a mean-field microkinetic model on RPBE//rev-vdW-DF2 (worse than guessing on published processes) run on thermal ALD of Cu on Cu(111) from [CuI]3, then B2H6, doses: 10 Pa for 2 s then 100 Pa for 10 s, with 5 s purges (remark: this model missed its lab check; growth may be false or begin too cold, as the functionals may put it too far downhill; unlimited, CVD-like growth from an endless supply of gas, with solid B favoured) finished: net Cu growth per cycle (400 °C) = 9.7 atoms/nm²